Calculated properties

rev-vdW-DF2 run on adsorbed MoCl on Si-terminated Mo3Si(110) carrying 5.9 pre-adsorbed O per nm², periodic surface cell of 1.35 square nanometres finished: net charge of the adsorbed species by Bader analysis = 0.37 e, ΔΦ (after minus before adsorption) = 0.10 eV, maximum harmonic vibrational wavenumber of the adsorbate = 384 cm⁻¹
HSE06 on r2SCAN geometries run on a-InGaZnO (In:Ga:Zn = 2:1:2), O atom (bonded to 1 Ga and 2 Zn; to 1 In, 1 Ga and 2 Zn without the defect; 1.64 Å from the defect) at interstitial H (charge +1; as a hydroxyl; nearest metals Ga at 2.5 Å, Ga at 2.5 Å, Zn at 2.6 Å, In at 2.7 Å and In at 2.7 Å) (remark: such values missed their lab check; a learned potential made the glass; includes a lasting rearrangement of the glass) finished: oxygen-17 quadrupolar coupling C_Q = -4.42 MHz
DD-PBE0 on HSE06 geometries run on HfZrO4 [Pc], Y on Zr's site next to a vacancy of O, polar orthorhombic phase, Hf and Zr in alternate (001) planes, charge 0, spin 1/2, on the O site with 1 Hf and 2 Zr at a mean 2.11 Å, about C1 symmetry finished: total net spin on hafnium atoms = 0.26 electrons, total net spin on oxygen atoms = 0.35 electrons, total net spin on yttrium atoms = 0.20 electrons, total net spin on zirconium atoms = 0.19 electrons
HISS + transition-state theory with a kT/h prefactor run on an N dangling bond (backed by three Ga) near the interface of HfO2 on GaN(0001), 1.2 Å into the GaN from interface 2, the N face, (000-1), of GaN against HfO2, total charge 0, reaction: N• + H2 → N-H + H (remark: one path at one site in one model; the released atom ends up bonded, not free; not checked against measurements) finished: log10 of the ZPE-corrected forward rate constant in s⁻¹ at 125 °C = 9.8, log10 of the ZPE-corrected forward rate constant in s⁻¹ at 400 °C = 11.3
DFT (PBEsol) run on quartz-type GeO2, S(i), most stable configuration on the diffusion path (remark: a rival form or path lies close; not checked against measurements) finished: lowest principal value of the elastic dipole tensor for q = +2, EF = E_VBM (positive = expansive) = 0.6 eV, P2 (principal elastic dipole components ordered P1 ≤ P2 ≤ P3, positive = expansive), q = +2, EF = E_VBM = 3.0 eV, maximum principal elastic dipole, charge +2, EF − E_VBM = 0 (positive for expansion) = 10.9 eV
r2SCAN+rVV10 run on ordered AlSb0.5As0.5 [No. 115], Pd(i), alloy with ordered site occupancies finished: palladium Bader net charge at a total defect charge of +1 = -0.51 e, palladium Bader net charge at a total defect charge of 0 = -0.83 e
r2SCAN+rVV10 run on NH2/H-terminated AlN(10-10) (one NH2 on each surface Al, one H on each surface N), band of the bend of NH bonded to three Al (the 4th highest in wavenumber of 4 such; 2 modes per cell) at the reacting site before the step N-H* + N-Hf(NH2)3* → (N)2Hf(NH2)2* + NH3 (earlier: HfCl4 binds at N-H and loses Cl as HCl, then NH3 replaces the grafted group's Cl with NH2, releasing HCl (three times)), slab model with a cell area of 0.9 nm² (remark: not checked against measurements) finished: IR intensity per cell with the field normal to the surface = 20 km/mol
LAK on r2SCAN geometries run on a-InGaZnO (In:Ga:Zn = 2:3:1), O atom (bonded to 2 In and 1 Ga; 3.40 Å from the defect) at interstitial H (charge +1; as a hydroxyl; nearest metals Ga at 2.5 Å, Zn at 2.6 Å, Zn at 2.8 Å, In at 2.9 Å and In at 2.9 Å) (remark: such values missed their lab check; a learned potential made the glass) finished: oxygen-17 quadrupolar coupling C_Q = 5.21 MHz
RPBE on r2SCAN geometries run on Hf substituting for Ti in amorphous Ti38B25N37, sample mean, one value per site (remark: not checked against measurements; a learned potential made the glass; sites were chosen for an easy hop of the host's atom) finished: binding energy of the solute–V_Ti pair at neighbouring sites (positive = bound) = 0.31 eV, activation barrier for a jump into an adjacent vacant Ti site = 1.06 eV, ΔEa vs Ti self-diffusion, vacancy hop (barrier difference − binding) = -0.41 eV
HSE06 (partly with r2SCAN force constants) + T-matrix and Boltzmann transport run on 3C-SiC [No. 216], Au(C), q = +1, n_def = 1 × 10²⁰ cm⁻³, no scattering by free carriers (remark: the same calculation in r2SCAN missed its lab check on dopants that give free carriers; the defect's scattering is probably a little low; rough, as its electronic state depends on the k-points; the force constants are rough) finished: lattice thermal conductivity κL at 300 K for a boundary mean free path of 20 nm = 28.7 W m-1 K-1, lattice thermal conductivity κL at 300 K for a boundary mean free path of 100 nm = 59.2 W m-1 K-1, lattice thermal conductivity κL at 300 K for a boundary mean free path of 1000 nm = 88.4 W m-1 K-1
DFT (PBEsol) run on a-SiO2 surface at a coverage of 4.1 OH/nm², band of the Si-O stretch of O bonded to Hf and Si (one mode per cell) at the reacting site after the step O-H* + O-Hf(OMe)3* → (O)2Hf(OMe)2* + MeOH (earlier: Hf(OMe)4 monomer binds at O-H and loses OMe as MeOH), slab model with a cell area of 1.5 nm² (remark: such values missed their lab check in r2SCAN+rVV10; one small patch, and a learned potential made the glass; the product may have lower forms) finished: harmonic frequency = 1009 cm⁻¹
PBEsol + Landauer transport run on Mn on the Co site at the Σ3 (112)[1-10] symmetric tilt GB in CaF₂-type CoSi2, areal solute density 2.89 atoms/nm² (remark: the same calculation in r2SCAN missed its lab check on pure metals' clean boundaries; the solute changed the boundary's structure; what a magnetic solute adds depends strongly on the functional; may not be converged) finished: spin-up RA product = 4.19 fΩ m², spin-down specific resistance = 4.49 fΩ m²
DFT (r2SCAN) run on TiSi [No. 62], lanthanum diffusing by the vacancy mechanism, Si-site substitution plus Si vacancy, b < c < a cell convention (remark: in the lowest pair an atom of Ti has filled the Si vacancy and left its own site empty) finished: Q_Bader(La), lowest-energy state = 0.77 e, μ(La) in the lowest-energy state = 0.09 μ_B, ΔV_rel (ground state) = 11.9 Å3, minimum La-Ti distance in the ground state = 2.69 angstrom, minimum La-Si distance in the ground state = 2.97 angstrom
HSE06 on r2SCAN geometries run on amorphous Ga-Zn oxide (Ga:Zn = 1:2), Zn atom (bonded to 3 O; to 4 O without the defect; 2.57 Å from the defect) at an O vacancy (charge +2; the missing O was bonded to 1 Ga and 3 Zn; nearest metals Ga at 2.1 Å, Zn at 2.4 Å, Zn at 2.4 Å, Zn at 2.6 Å and Zn at 3.3 Å) (remark: such values missed their lab check; a learned potential made the glass; includes a lasting rearrangement of the glass) finished: C_Q (e²qQ/h) of ⁶⁷Zn = 54.1 MHz
RPBE on r2SCAN geometries run on Be substituting for Ta in amorphous Ta50N32O18, sample mean, one value per site (remark: not checked against measurements; a learned potential made the glass; only 1 site gave a value; sites were chosen for an easy hop of the host's atom) finished: binding energy of the solute–V_Ta pair at neighbouring sites (positive = bound) = 0.70 eV, ΔEa vs Ta self-diffusion, vacancy hop (barrier difference − binding) = -1.87 eV
r2SCAN+rVV10 run on a free-standing (011) film of 8 cation layers cut from polar orthorhombic (Pca21) ZrO2, polar axis c, with 3 × (O replaced by 2 F) on each face per 38 Å² cell (remark: not checked against measurements) finished: Δd_7,8/d_bulk (cation layers counted from the positive-polarization face) = -4.7 %